PBEsol+D3(BJ) run on HgSrO2 [R-3m], neutral strontium vacancy, 28-atom cell finished: net spin magnetic moment per cell = 2 μ_B, maximum site-projected spin moment = 0.197 μ_B
r²SCAN run on Ca4Ir [Pm-3m], Fe substituting for Ir, 1 in 8 finished: N(E) within ~0.4 eV of EF = 0.611 states/eV per atom, spin polarization near EF = 1.21 %, maximum site-projected spin moment = 2.899 μ_B
HSE06 run on Y8GeSe3S3 [R-3m], neutral S interstitial, 30-atom cell finished: N(E) within ~0.4 eV of EF = 0.332 states/eV per atom
HSE06 run on Pd2ZrSr [P4/mmm], (110) slab, 9.6 Å film finished: N(E) within ~0.2 eV of EF = 0.550 states/eV per atom